First-principles data

According to PBE, a (0001)-oriented surface of 1T-Li2MnO2 (15.7 Å film) has a VBM depth below vacuum of 1.56 eV.

According to PET-OMat-S (machine-learned potential), ordered Hf0.75Zr0.25GeSi (C222, no. 21) has a modulus of rigidity (Hill average) of 83.16 GPa, a Young's modulus (Voigt–Reuss–Hill average) of 203.4 GPa, a maximum zone-centre vibrational frequency of the computational cell of 321.8 1/cm and a ΔE_mix vs. F222 ZrGeSi and F222 HfGeSi of -1.333 meV per atom.

Experiment gives the (0001) surface of Ru (P63/mmc) a work function of 5.52 eV (single crystal, (0001) face, photoemission). At the PBEsol level, a (0001)-oriented surface of Ru (17.2 Å film) shows a WF of 5.19 eV.

At the PW91 level, a (110)-oriented surface of rock-salt MgS (Fm-3m, no. 225) (9.2 Å film) shows a CBM depth below vacuum of 3.50 eV.

At the LAK level, an As dopant on a Se site (As_Se) in SnGe2SeTe2 (P3m1, no. 156) (1 in 4) (remark: doubtful: it includes the strain energy of another functional's geometry) shows a substitutional energy of 1.05 eV.

According to LDA, an isolated sheet of LiGaCl4 (C2/m, no. 12) (1 layer) has a VBM depth below vacuum of 7.96 eV.

At the r²SCAN level, ZnTiO3 (Pna21, no. 33) shows a compression modulus of 177 GPa.

According to PBE, Fe substituting for Si (site 1 of 2) in HfSiO4 (P21) (1 in 4) has a net μ_spin per cell of 4 μB and a largest local spin magnetic moment μ_spin of 3.095 μB.